With PBEsol ΔSCF on HSE06 geometries, we obtain for the mean line of the regular Si atoms inside the amorphous SiO2 in a stack of SiO2-covered Si(001) (model #3) (remark: one small model of the interface; the frozen core made Si's shifts 12% too large in test molecules; includes this model's interface dipole) a Si 2p BE shift (reference: mean Si⁰ peak position inside the Si layer) of 3.90 eV.